adsorbed 5-atom Ag cluster on hydroxylated monoclinic-phase HfO₂(1̄11) carrying 2.3 terminal and 2.3 bridging OH per nm², lowest heaped or upright form by r2SCAN+rVV10 → shortest Ag-Ag distance within the cluster 2.62 Å, shortest distance to a surface O atom 2.25 Å, net Bader charge on the cluster 0.13 e, net Hirshfeld spin moment on the cluster 0.5 μB, adhesion energy against the free cluster frozen in this shape (positive if bound) 3.09 eV